Computed values

hcp Ga by r²SCAN -> formation enthalpy 0.2 eV per atom